Computed values

* a regular Ge-Ge bond with added N near the interface of GeO2 on Ge(001), 1.1 Å into the Ge from interface 1: HISS (remark: one site in one model; a metastable level in HSE06; a nearby site is lower; a lower state of another sort isn't counted; the same calculation in HSE06 missed its lab check) E(0/-1) − EV, with EV of Ge 0.62 eV
* germanium vacancy (V_Ge) in the vicinity of the Ge(001)-HfO2 interface, 0.5 Å into the Ge from interface 1, the upper (001) face of Ge against HfO2, at a site bonded to 2 Ge + 2 O: HSE06 hybrid DFT (remark: one site in one model; includes a wider rearrangement of the stack; this method missed its lab check) E(0/-1) − EV, with EV of Ge 0.50 eV, trap depth below the Ge conduction band, 0/-1 transition 0.17 eV, (0/-1) charge transition level above the VBM of amorphous HfO2 2.38 eV, E_CBM(a-HfO2) − ε(0/-1) 3.18 eV